A free-standing 2D crystal of Zr2TiSe6 (P-31m) (1 ML) was studied in DFT (LDA), where its ionization potential equals 5.59 eV.

a (110)-oriented AgBSe2 surface (I-42d) (film 4.0 angstroms in thickness) was studied in DFT (r2SCAN), where its ionization potential equals 6.17 eV.

A (100) slab of Pb2SnS3 (~8 Å thick ({110} of the parent cubic lattice), outermost Pb replaced by Hg) was studied in HISS+SOC, where its ionization potential equals 5.57 eV.

The (10-10) surface plane of YSeF (yttrium fluoroselenide) (P63/mmc) (film 7.0 angstroms in thickness) was studied in hybrid DFT (HSE06), where its ionization potential equals 7.20 eV.

Within EV93, a free-standing 2D crystal of TiMo2S5Se (Cm) (1 ML) (remark: doubtful) is found to have an ionization potential of 5.56 eV.

Within HSEsol, a (10-11)-oriented MgZn2N2 surface (P-3m1) (film 7.7 angstroms in thickness) is found to have an ionization potential of 4.51 eV.

Within DFT-PBEsol, a (100)-oriented Hg5SeTe4 surface (I-4) (film 10.2 angstroms in thickness) is found to have an ionization potential of 5.25 eV.

A free-standing 2D crystal of In2TeS was studied in DFT (r2SCAN) (remark: doubtful), where its ionization potential equals 5.94 eV.

The (110) surface of AgAt (F-43m) (11.7 Å film) was studied in WC (remark: doubtful: the cells may differ in a second way, such as a distortion that only some of them made, so their differences needn't come from the stated change), where its ionization potential equals 5.52 eV.

A free-standing 2D crystal of TiSnS3Se was studied in hybrid DFT (HSE06) (remark: doubtful), where its ionization potential equals 6.67 eV.

A sheet of W2S3Se (Cm) (2 layers) was studied in HSE06@PBE (remark: doubtful), where its ionization potential equals 5.80 eV.

a (100)-oriented CsCaMnCl6 surface (C2) (film 10.4 angstroms in thickness) was studied in HSE12, where its ionization potential equals 8.24 eV.

The (11-20) surface plane of LiSbO3 (lithium antimonate) (R-3c) (film 7.8 angstroms in thickness) was studied in HISS, where its ionization potential equals 9.30 eV.

Within DFT-PBEsol, a (10-10)-oriented Pb2Sn4S3Se3 surface (P-3m1) (film 7.2 angstroms in thickness) is found to have an ionization potential of 4.87 eV.

A sheet of GeI2 (P63mc) (1 layer) was studied in MS0, where its ionization potential equals 6.00 eV.

a (100)-oriented Na5H4F surface (C2/m) (film 9.7 angstroms in thickness) was studied in optB88-vdW, where its ionization potential equals 3.82 eV.

Within WC, a (010)-oriented YAsSe surface (Pnma) (film 3.9 angstroms in thickness) is found to have an ionization potential of 5.09 eV.

Within DFT-PBEsol, a (010)-oriented CsK2Br3 surface (Immm) (film 3.4 angstroms in thickness) is found to have an ionization potential of 5.75 eV.

a (001)-oriented ScAgSe2 surface (P212121) (film 13.1 angstroms in thickness) was studied in HISS, where its ionization potential equals 6.72 eV.

Within DFT (LDA), a (0001)-oriented InSnI3 surface (R-3) (film 7.8 angstroms in thickness) is found to have an ionization potential of 5.20 eV.

a (110)-oriented CuBO2 surface (I-42d) (film 9.1 angstroms in thickness) was studied in DFT-PBEsol, where its ionization potential equals 5.07 eV.

Within r²SCAN+D3(BJ), a sheet of GeP (P-3m1) (2 layers) is found to have an ionization potential of 5.42 eV.

The (010) surface of GaAlBAs3 (Cm) (3.8 Å film) was studied in sX-LDA, where its ionization potential equals 5.89 eV.

A (100) slab of Cd3Zn2S5 (~8 Å slab cut parallel to the {110} planes of the cubic parent structure) was studied in hybrid DFT (HSE06), where its ionization potential equals 6.66 eV.

Within r²SCAN+SOC, a (010)-oriented Sc4BBr3Cl2 surface (C2/m) (film 3.6 angstroms in thickness) is found to have an ionization potential of 3.11 eV.

a (11-20)-oriented Ba2AuO2I surface (R-3m) (film 6.5 angstroms in thickness) was studied in rev-vdW-DF2, where its ionization potential equals 3.98 eV.

Within hybrid DFT (HSE06), a (010)-oriented K2PbSn2Se4 surface (C2/m) (film 6.2 angstroms in thickness) is found to have an ionization potential of 4.78 eV.

The (100) surface plane of AcOBr (actinium oxybromide) (P4/nmm) (film 4.3 angstroms in thickness) was studied in DFT-PBEsol, where its ionization potential equals 6.55 eV.

Within DFT (r2SCAN), a (11-20)-oriented CsScGeBr6 surface (P312) (film 3.5 angstroms in thickness) is found to have an ionization potential of 6.59 eV.

Within DFT (r2SCAN), the (110) surface of Pb3Sn2SeTe4 (I4/mmm) (9.5 Å film) is found to have an ionization potential of 4.38 eV.

a (100)-oriented BeHg2Te3 surface (Cmc21) (film 13.1 angstroms in thickness) was studied in DFT (r2SCAN), where its ionization potential equals 5.22 eV.

A free-standing 2D crystal of CoTeI (C2/m) (thickness of 2 layers) was studied in hybrid DFT (HSE06), where its ionization potential equals 5.41 eV.